Formula, Space group, System, Functional, (001) out-of-plane strain [%]
W3Si2, #127, -2% equibiaxial strain in (001), DFT-r2SCAN, 2.609
GdScSi, I4/mmm, +1.5% biaxial strain in the (001) plane, DFT-PBEsol, -0.690
Li2CN2, I4/mmm, -1% biaxial strain in the (001) plane, DFT-PBEsol, 0.624
YAu4Ag2, #139, +1% equibiaxial strain in (001), DFT-r2SCAN, -0.955